{"formula": "Ba₃O₁₃V₄", "sg": "C2/c, No. 15", "xc": "r2SCAN", "average Ba vibrational frequency ωav [cm-1]": 90, "average V vibrational frequency ωav [cm-1]": 414, "average O vibrational frequency ωav [cm-1]": 414}
{"formula": "CoAuS2", "sg": "R-3m", "xc": "r2SCAN", "static relative permittivity": 13.7}
{"formula": "O₄Pd₃Tl", "sg": "Fm3̄m, No. 225", "case": "electrons", "xc": "r²SCAN+SOC", "remark": "The undoped crystal's own electrons and holes change the coefficient by 10 μV/K or more up to 10¹⁸ per cm³ at 900 K, and the second set's often at heavier doping and lower temperature too. Those values hang on the gap, and on giving electrons and holes the same relaxation time. r2SCAN usually makes a gap too narrow. HSE06 gives these bands a gap of 1.96 eV", "(PF/τ)_max (300 K) [×10¹⁰ W/(m K² s)]": 9.0, "(PF/τ)_max (600 K) [×10¹⁰ W/(m K² s)]": 28, "(PF/τ)_max (900 K) [×10¹⁰ W/(m K² s)]": 44}
{"formula": "AsCaSbSrZn", "sg": "Cmc2₁, No. 36", "case": "temperature: 600 K", "xc": "r²SCAN+rVV10", "lattice thermal conductivity along the a axis within a single 100 nm grain [W/(m·K)]": 1.4, "grain-interior phonon thermal conductivity parallel to b at 100 nm grain size [W/(m·K)]": 0.89, "single-grain lattice thermal conductivity κl (c axis, 100 nm grain) [W/(m·K)]": 0.90}
{"formula": "Ga₄Se₇Sn", "sg": "Pc, No. 7", "xc": "r²SCAN+rVV10 and r²SCAN", "remark": "signs depend on the cell's orientation", "piezoelectric charge constant (d11) [pC/N]": 0.3, "piezoelectric charge constant (d12) [pC/N]": -0.1, "piezoelectric charge constant (d13) [pC/N]": 0.9, "piezoelectric charge constant (d15) [pC/N]": -1.1, "piezoelectric charge constant (d24) [pC/N]": -0.5, "piezoelectric charge constant (d26) [pC/N]": 5.3}
{"formula": "AgCd2GaTe4", "sg": "I-42m", "case": "holes", "xc": "HSE06+SOC", "600 K Seebeck coefficient when doped to 1e+18 carriers per cubic centimeter [uV/K]": 554, "600 K Seebeck coefficient when doped to 1e+19 carriers per cubic centimeter [uV/K]": 358, "600 K Seebeck coefficient when doped to 1e+20 carriers per cubic centimeter [uV/K]": 178, "600 K Seebeck coefficient when doped to 1e+21 carriers per cubic centimeter [uV/K]": 61}
{"formula": "Sn₂Ta", "sg": "Fddd, No. 70", "xc": "r2SCAN", "upper limit of the phonon spectrum [cm-1]": 208, "DOS-weighted average phonon frequency ωav [cm-1]": 118, "equivalent Debye temperature for the first phonon frequency moment [K]": 226, "widest gap in the phonon density of states [cm-1]": 0, "zero-point energy (ZPE) [meV per atom]": 21.9, "specific heat capacity at constant volume cV (T = 298 K) [J g⁻¹ K⁻¹]": 0.173}
{"formula": "Mg₂O₈Sn₃", "sg": "P6₃mc, No. 186", "case": "temperature: 300 K", "xc": "r2SCAN", "κph [W/(m·K)]": 12, "lattice thermal conductivity without isotope scattering [W/(m·K)]": 12, "κL at 100 nm grain size [W/(m·K)]": 6.2, "lattice component of thermal diffusivity [mm²/s]": 4.7, "volumetric specific heat at constant volume [MJ/(m³ K)]": 2.55, "heat-capacity-weighted anharmonic phonon linewidth as a percentage of frequency": 1.3}
{"formula": "BaTaSbO6", "sg": "P-31c", "case": "at 600 K", "xc": "r2SCAN", "κph [W/(m·K)]": 2.3, "lattice thermal conductivity without isotope scattering [W/(m·K)]": 2.3, "κL at 100 nm grain size [W/(m·K)]": 2.0, "lattice component of thermal diffusivity [mm²/s]": 0.93, "volumetric specific heat at constant volume [MJ/(m³ K)]": 2.42, "heat-capacity-weighted anharmonic phonon linewidth as a percentage of frequency": 3.5}
{"formula": "AgPd₂S₃", "sg": "P3̄m1, No. 164", "case": "temperature: 600 K", "xc": "r2SCAN", "median group velocity of heat-carrying phonons along the direction of lowest thermal conductivity [km s⁻¹]": 1.0, "median phonon scattering time for heat-carrying modes in the direction of poorest heat conduction [ps]": 3.5}
{"formula": "perovskite HoO₃Sc", "case": "electrons", "xc": "r²SCAN+SOC", "900 K Seebeck coefficient when doped to 1e+18 carriers per cubic centimeter [uV/K]": -867, "900 K Seebeck coefficient when doped to 1e+19 carriers per cubic centimeter [uV/K]": -669, "900 K Seebeck coefficient when doped to 1e+20 carriers per cubic centimeter [uV/K]": -471, "900 K Seebeck coefficient when doped to 1e+21 carriers per cubic centimeter [uV/K]": -274}
{"formula": "Sr5Pt2Ag", "sg": "I4/mcm", "case": "Sr 3d core level, reference: strontium, in space group 225", "xc": "r2SCAN", "EB referred to the Fermi level [eV]": 133.38, "core-level shift (CLS) [eV]": -0.82, "initial-state BE shift [eV]": -0.90, "core-level shift due to final-state effects [eV]": 0.09}
{"formula": "TaRhSn", "sg": "F-43m", "xc": "r2SCAN", "remark": "without LO-TO splitting", "highest-frequency Γ mode without LO–TO splitting [cm-1]": 223}
{"formula": "Sr3In4Pb", "sg": "Cmcm", "case": "electrons", "xc": "r²SCAN+SOC", "remark": "The undoped crystal's own electrons and holes change the coefficient by 10 μV/K or more up to 10²¹ per cm³ at 300 K, up to 10²¹ at 600 K and up to 10²¹ at 900 K, and the second set's often at heavier doping and lower temperature too. Those values, of which some even have their sign reversed, hang on the overlap, and on giving electrons and holes the same relaxation time. r2SCAN can close a real gap. HSE06 gives these bands no gap", "300 K Seebeck coefficient when doped to 1e+18 carriers per cubic centimeter [uV/K]": 2, "300 K Seebeck coefficient when doped to 1e+19 carriers per cubic centimeter [uV/K]": 2, "300 K Seebeck coefficient when doped to 1e+20 carriers per cubic centimeter [uV/K]": 0, "300 K Seebeck coefficient when doped to 1e+21 carriers per cubic centimeter [uV/K]": -12}
{"formula": "GdY15O24", "sg": "C2", "xc": "r²SCAN and HSE06", "remark": "signs depend on the cell's orientation", "piezoelectric charge constant (d14) [pC/N]": 0.0, "piezoelectric charge constant (d16) [pC/N]": 0.1, "piezoelectric charge constant (d21) [pC/N]": 0.0, "piezoelectric charge constant (d22) [pC/N]": 0.1, "piezoelectric charge constant (d23) [pC/N]": 0.0, "piezoelectric charge constant (d25) [pC/N]": 0.0}
{"formula": "ordered In₀.₈₇₅Al₀.₁₂₅P", "sg": "F4̄3m, No. 216", "case": "temperature: 300 K", "xc": "r²SCAN+rVV10", "κph [W/(m·K)]": 35, "lattice thermal conductivity without isotope scattering [W/(m·K)]": 35, "κL at 100 nm grain size [W/(m·K)]": 8.7, "lattice component of thermal diffusivity [mm²/s]": 24, "volumetric specific heat at constant volume [MJ/(m³ K)]": 1.49, "heat-capacity-weighted anharmonic phonon linewidth as a percentage of frequency": 0.39}
{"formula": "pyrite-type PtP2", "sg": "Pa-3", "case": "at 600 K", "xc": "r2SCAN", "median MFP of heat-carrying phonons [nm]": 110, "thermal-conductivity-weighted median phonon group velocity [km s⁻¹]": 3.2, "median τph (heat carriers) [ps]": 34}
{"formula": "PSiZn", "sg": "C2/m, No. 12", "xc": "r2SCAN", "remark": "without LO-TO splitting", "highest-frequency Γ mode without LO–TO splitting [cm-1]": 494}
{"formula": "alpha-GeSe", "case": "holes", "xc": "HSE06+SOC", "(PF/τ)_max (300 K) [×10¹⁰ W/(m K² s)]": 12, "(PF/τ)_max (600 K) [×10¹⁰ W/(m K² s)]": 34, "(PF/τ)_max (900 K) [×10¹⁰ W/(m K² s)]": 54}
{"formula": "Al₂GeMgN₄", "sg": "I4̄2m, No. 121", "xc": "r2SCAN", "(∂Eg/∂T)_V at 300 K [meV/K]": -0.50, "band gap ZPR at fixed lattice parameters [meV]": -360, "electron-phonon renormalization of the band gap at 300 K (fixed lattice) [meV]": -435}
{"formula": "Ag₃Pt", "sg": "Pm3̄m, No. 221", "xc": "r2SCAN", "maximum phonon energy [meV]": 23}
{"formula": "moganite (O₂Si)", "sg": "C2/c, No. 15", "xc": "r2SCAN", "ΔE_hull [meV per atom]": 0.0, "atomisation energy per atom [eV atom⁻¹]": 6.47, "crystallographic density Dx [g cm⁻³]": 2.63, "experimental value": "O2Si (hexagonal quartz-like): density 2.65 g/cm³; O2Si (phase not stated): cohesive energy 424 kcal/mol, or 6.13 eV per atom"}
{"formula": "Fe-langasite Fe₃O₁₄SbSi₂Sr₃", "xc": "r²SCAN+U", "average on-site force constant of Sr [N/m]": 100, "average on-site force constant of Fe [N/m]": 338, "average on-site force constant of Sb [N/m]": 599, "average on-site force constant of Si [N/m]": 719, "average on-site force constant of O [N/m]": 256}
{"formula": "Ca₂CoCuN₂", "sg": "Pmmm, No. 47", "case": "temperature: 300 K", "xc": "r2SCAN", "median group velocity of heat-carrying phonons along the direction of lowest thermal conductivity [km s⁻¹]": 2.0, "median phonon scattering time for heat-carrying modes in the direction of poorest heat conduction [ps]": 16}
{"formula": "Ba₄CCaCu₂O₉", "sg": "Amm2, No. 38", "xc": "r2SCAN", "remark": "Its Cu is formally divalent, but has no moment here. Opposed spins weren't tried, and may lie lower and have a far wider gap, so this state and its values may be false; without LO-TO splitting", "highest-frequency Γ mode without LO–TO splitting [cm-1]": 1435}
{"formula": "congolite (B₇ClFe₃O₁₃)", "xc": "r²SCAN+U", "rms thermal displacement of Cl atoms parallel to c at 298 K [Å]": 0.111, "Cl RMS displacement ⊥ c at 298 K [Å]": 0.096}
{"formula": "Ca3Ge2P4", "sg": "P21/c", "xc": "HSE06+SOC", "intrinsic S at 900 K [uV/K]": -181}
{"formula": "GaMg₂N₄Ta", "sg": "Pmn2₁, No. 31", "case": "temperature: 600 K", "xc": "r2SCAN", "ω at 50% κph accumulation [cm-1]": 70, "ω at 90% κph accumulation [cm-1]": 181}
{"formula": "AlHO₄Sr₃", "sg": "I4/mcm, No. 140", "xc": "r2SCAN", "one-dimensional r.m.s. amplitude of vibration of strontium atoms at 0 K [Å]": 0.040, "one-dimensional r.m.s. amplitude of vibration of aluminum atoms at 0 K [Å]": 0.043, "one-dimensional r.m.s. amplitude of vibration of oxygen atoms at 0 K [Å]": 0.063, "one-dimensional r.m.s. amplitude of vibration of hydrogen atoms at 0 K [Å]": 0.143}
{"formula": "Ag2S3", "sg": "Fdd2", "xc": "r²SCAN and r²SCAN+rVV10", "largest linear electro-optic coefficient [pm/V]": 2.42, "maximum n³r [pm/V]": 50.7, "highest n³r normalized by the relative permittivity in the field direction [pm/V]": 5.56}
{"formula": "V6SnSb", "sg": "Pm-3", "xc": "r2SCAN", "free-carrier plasma frequency [eV]": 3.0, "root mean square electron velocity on the Fermi surface [×10⁶ m/s]": 0.24, "logarithmic average phonon frequency ω_log [meV]": 18, "λ-weighted rms phonon frequency √⟨ω²⟩ [meV]": 23, "λ⟨ω²⟩ [meV²]": 550, "phonon energy at which the cumulative electron-phonon coupling λ(ω) reaches half its total [meV]": 26}
{"formula": "Cu2CdSnTe2S2", "sg": "Fmm2", "xc": "r²SCAN+SOC", "remark": "The undoped crystal's own electrons and holes change the coefficient by 10 μV/K or more up to 10¹⁹ per cm³ at 300 K, up to 10²⁰ at 600 K and up to 10²⁰ at 900 K, and the second set's often at heavier doping and lower temperature too. Those values, of which some even have their sign reversed, hang on the gap, and on giving electrons and holes the same relaxation time. r2SCAN usually makes a gap too narrow. HSE06 gives these bands a gap of 0.53 eV", "ni(300 K) [per cm³]": 1.5e+18, "ni(600 K) [per cm³]": 1.1e+19, "ni(900 K) [per cm³]": 3.2e+19}